crystal	system	theory	remark	⁷¹Ga quadrupole coupling constant (C_Q) [MHz]	EFG asymmetry parameter η
a-InGaZnO4 (cooling rate 270 K/ps)	Ga atom (bonded to 4 O; 2.47 Å from the defect) at interstitial H (charge -1; as a hydroxyl; nearest metals Ga at 2.5 Å, Ga at 2.6 Å, Zn at 2.6 Å, In at 2.7 Å and Ga at 2.8 Å)	r2SCAN meta-GGA	such values missed their lab check; a learned potential made the glass; it may ionize in a larger cell; metals trap two of the electrons, and in HSE06 such forms are almost never as stable as charge +1; includes a lasting rearrangement of the glass	-12.8	0.33